DFT results

At the optB88-vdW level, TiIrPtFe [Pmmm, #47] shows a cell volume per atom of 14.2 Å³/atom.
At the SOGGA level, CsBi2F7 [Cmmm, #65] (uniaxially strained by -0.75% along [001]) shows a cell volume per atom of 19.3 Å³/atom.